Co₂FeGa (space group Fm3̄m) | r²SCAN | net magnetization 1.3 μB/atom; vs expt.: saturation moment per atom 1.29 μB (at 4.2 or 5 K)
CdSn2As2 (space group R-3m) | r²SCAN+rVV10 | net magnetization 0.0 μB/atom
H₂O₂Pb₄S₅Sr₂ (space group C2) | vdW-DF3-opt2 | net magnetization 0.0 μB/atom
calcite CCaO₃ (space group R3̄c) | r²SCAN | net magnetization 0.0 μB/atom
Al₇BO₂₈TiV₇ (space group P1) | HSE (remark: the magnetic order is undecided) | net magnetization 0.2 μB/atom
Cs₂F₃O₃Tc (space group R3m) | r²SCAN | net magnetization 0.0 μB/atom
Os₄YZr (space group P6₃mc) | r²SCAN | net magnetization 0.0 μB/atom
Sc5Bi4Te (space group I4/m) | r²SCAN+rVV10 | net magnetization 0.0 μB/atom